Task: estimate the ωB97M-V//ωB97X-D3(BJ) result for gaseous Zr(NMe2)3 (name: tris(dimethylamido)zirconium) (remark: more diffuse functions might bind the anion more).
Answer: proportion of Zr 4d character in the extra electron's orbital in the optimised anion structure 52 %, proportion of Zr 5s character in the extra electron's orbital in the optimised anion structure 36 %, contribution from outside the free atoms' occupied shells to the extra electron's orbital in the optimised anion 7 % and rms radius of the anion orbital holding the extra electron after geometry relaxation 2.6 Å

Task: estimate the ωB97M-V//ωB97X-D3(BJ) result for gaseous ZrHF2 (name: difluorohydridozirconium).
Answer: proportion of Zr 4d character in the extra electron's orbital in the optimised anion structure 55 %, proportion of Zr 5s character in the extra electron's orbital in the optimised anion structure 41 % and rms radius of the anion orbital holding the extra electron after geometry relaxation 2.1 Å

Task: estimate the ωB97M-V//ωB97X-D3(BJ) result for gaseous Zr(NEtMe)3 (name: tris(ethylmethylamido)zirconium) (remark: more diffuse functions might bind the anion more).
Answer: proportion of Zr 4d character in the extra electron's orbital in the optimised anion structure 55 %, proportion of Zr 5s character in the extra electron's orbital in the optimised anion structure 34 %, contribution from outside the free atoms' occupied shells to the extra electron's orbital in the optimised anion 6 % and rms radius of the anion orbital holding the extra electron after geometry relaxation 2.6 Å

Q: What does ωB97M-V//ωB97X-D3(BJ) give for gaseous ZrH2F2 (name: difluorodihydridozirconium)?
A: The proportion of Zr 4d character in the extra electron's orbital in the optimised anion structure is 85 %, the proportion of Zr 5s character in the extra electron's orbital in the optimised anion structure is 5 %, the contribution from outside the free atoms' occupied shells to the extra electron's orbital in the optimised anion is 6 % and the rms radius of the anion orbital holding the extra electron after geometry relaxation is 1.6 Å.

Q: What does ωB97M-V//ωB97X-D3(BJ) give for gaseous ZrCl(OH)2 (name: chlorodihydroxozirconium)?
A: The proportion of Zr 4d character in the extra electron's orbital in the optimised anion structure is 49 %, the proportion of Zr 5s character in the extra electron's orbital in the optimised anion structure is 43 %, the contribution from outside the free atoms' occupied shells to the extra electron's orbital in the optimised anion is 5 % and the rms radius of the anion orbital holding the extra electron after geometry relaxation is 2.2 Å.

Q: What does ωB97M-V//ωB97X-D3(BJ) give for gaseous ZrCl3(OiPr) (name: trichloro(isopropoxo)zirconium)?
A: The proportion of Zr 4d character in the extra electron's orbital in the optimised anion structure is 69 %, the proportion of Zr 5s character in the extra electron's orbital in the optimised anion structure is 13 %, the proportion of Cl 3p character in the extra electron's orbital in the optimised anion structure is 10 %, the contribution from outside the free atoms' occupied shells to the extra electron's orbital in the optimised anion is 7 % and the rms radius of the anion orbital holding the extra electron after geometry relaxation is 1.7 Å.

Task: estimate the ωB97M-V//ωB97X-D3(BJ) result for gaseous ZrOBr2 (name: dibromooxozirconium).
Answer: proportion of Zr 4d character in the extra electron's orbital in the optimised anion structure 65 %, proportion of Zr 5s character in the extra electron's orbital in the optimised anion structure 31 % and rms radius of the anion orbital holding the extra electron after geometry relaxation 1.8 Å

Task: estimate the ωB97M-V//ωB97X-D3(BJ) result for gaseous ZrCl(OMe)3 (name: chlorotrimethoxozirconium) (remark: the ion is at best metastable).
Answer: proportion of Zr 4d character in the extra electron's orbital in the optimised anion structure 63 %, proportion of Zr 5s character in the extra electron's orbital in the optimised anion structure 28 % and rms radius of the anion orbital holding the extra electron after geometry relaxation 1.9 Å

Task: estimate the ωB97M-V//ωB97X-D3(BJ) result for gaseous ZrMeF2 (name: difluoro(methyl)zirconium).
Answer: proportion of Zr 4d character in the extra electron's orbital in the optimised anion structure 51 %, proportion of Zr 5s character in the extra electron's orbital in the optimised anion structure 44 %, contribution from outside the free atoms' occupied shells to the extra electron's orbital in the optimised anion 4 % and rms radius of the anion orbital holding the extra electron after geometry relaxation 2.2 Å

Q: What does ωB97M-V//ωB97X-D3(BJ) give for gaseous ZrMeCl2 (name: dichloro(methyl)zirconium) (remark: a ground state's spin is unsure)?
A: The proportion of Zr 4d character in the extra electron's orbital in the optimised anion structure is 63 %, the proportion of Zr 5s character in the extra electron's orbital in the optimised anion structure is 33 %, the contribution from outside the free atoms' occupied shells to the extra electron's orbital in the optimised anion is 4 % and the rms radius of the anion orbital holding the extra electron after geometry relaxation is 2.0 Å.

Q: What does ωB97M-V//ωB97X-D3(BJ) give for gaseous ZrCl3(O2CH) (name: trichloro(formato)zirconium)?
A: The proportion of Zr 4d character in the extra electron's orbital in the optimised anion structure is 72 %, the proportion of Cl 3p character in the extra electron's orbital in the optimised anion structure is 10 %, the proportion of C 2p character in the extra electron's orbital in the optimised anion structure is 5 %, the proportion of Zr 5s character in the extra electron's orbital in the optimised anion structure is 5 %, the contribution from outside the free atoms' occupied shells to the extra electron's orbital in the optimised anion is 8 % and the rms radius of the anion orbital holding the extra electron after geometry relaxation is 1.7 Å.

Q: What does ωB97M-V//ωB97X-D3(BJ) give for gaseous Zr(OEt)4 (name: tetraethoxozirconium) (remark: the ion is at best metastable)?
A: The proportion of Zr 4d character in the extra electron's orbital in the optimised anion structure is 61 %, the proportion of Zr 5s character in the extra electron's orbital in the optimised anion structure is 29 %, the proportion of O 2p character in the extra electron's orbital in the optimised anion structure is 5 % and the rms radius of the anion orbital holding the extra electron after geometry relaxation is 2.0 Å.

Q: What does ωB97M-V//ωB97X-D3(BJ) give for gaseous ZrCl4(NMe3) (name: tetrachloro(trimethylamine)zirconium)?
A: The proportion of Zr 4d character in the extra electron's orbital in the optimised anion structure is 74 %, the proportion of Cl 3p character in the extra electron's orbital in the optimised anion structure is 15 %, the contribution from outside the free atoms' occupied shells to the extra electron's orbital in the optimised anion is 10 % and the rms radius of the anion orbital holding the extra electron after geometry relaxation is 1.6 Å.

Q: What does ωB97M-V//ωB97X-D3(BJ) give for gaseous ZrCp2Me2 (name: bis(cyclopentadienyl)dimethylzirconium)?
A: The proportion of Zr 4d character in the extra electron's orbital in the optimised anion structure is 65 %, the proportion of C 2p character in the extra electron's orbital in the optimised anion structure is 25 %, the proportion of H 1s character in the extra electron's orbital in the optimised anion structure is 4 % and the rms radius of the anion orbital holding the extra electron after geometry relaxation is 2.0 Å.

Q: What does ωB97M-V//ωB97X-D3(BJ) give for gaseous ZrF4(NH3) (name: amminetetrafluorozirconium) (remark: the ion is at best metastable)?
A: The proportion of Zr 4d character in the extra electron's orbital in the optimised anion structure is 50 %, the proportion of Zr 5s character in the extra electron's orbital in the optimised anion structure is 24 %, the proportion of F 2p character in the extra electron's orbital in the optimised anion structure is 5 %, the contribution from outside the free atoms' occupied shells to the extra electron's orbital in the optimised anion is 15 % and the rms radius of the anion orbital holding the extra electron after geometry relaxation is 2.4 Å.

Task: estimate the ωB97M-V//ωB97X-D3(BJ) result for gaseous Zr(OiPr) (name: isopropoxozirconium).
Answer: proportion of Zr 4d character in the extra electron's orbital in the optimised anion structure 96 %, contribution from outside the free atoms' occupied shells to the extra electron's orbital in the optimised anion 4 % and rms radius of the anion orbital holding the extra electron after geometry relaxation 1.6 Å

Task: estimate the ωB97M-V//ωB97X-D3(BJ) result for gaseous ZrCl3(NH2) (name: amidotrichlorozirconium).
Answer: proportion of Zr 4d character in the extra electron's orbital in the optimised anion structure 73 %, proportion of Cl 3p character in the extra electron's orbital in the optimised anion structure 11 %, proportion of Zr 5s character in the extra electron's orbital in the optimised anion structure 6 %, contribution from outside the free atoms' occupied shells to the extra electron's orbital in the optimised anion 8 % and rms radius of the anion orbital holding the extra electron after geometry relaxation 1.6 Å

Q: What does ωB97M-V//ωB97X-D3(BJ) give for gaseous ZrH3Cl (name: chlorotrihydridozirconium)?
A: The proportion of Zr 4d character in the extra electron's orbital in the optimised anion structure is 91 % and the rms radius of the anion orbital holding the extra electron after geometry relaxation is 1.5 Å.

Task: estimate the ωB97M-V//ωB97X-D3(BJ) result for gaseous ZrH2Cl2 (name: dichlorodihydridozirconium).
Answer: proportion of Zr 4d character in the extra electron's orbital in the optimised anion structure 88 %, proportion of Cl 3p character in the extra electron's orbital in the optimised anion structure 4 %, contribution from outside the free atoms' occupied shells to the extra electron's orbital in the optimised anion 5 % and rms radius of the anion orbital holding the extra electron after geometry relaxation 1.5 Å

Q: What does ωB97M-V//ωB97X-D3(BJ) give for gaseous ZrCl(OMe)2 (name: chlorodimethoxozirconium)?
A: The proportion of Zr 4d character in the extra electron's orbital in the optimised anion structure is 51 %, the proportion of Zr 5s character in the extra electron's orbital in the optimised anion structure is 43 %, the contribution from outside the free atoms' occupied shells to the extra electron's orbital in the optimised anion is 5 % and the rms radius of the anion orbital holding the extra electron after geometry relaxation is 2.3 Å.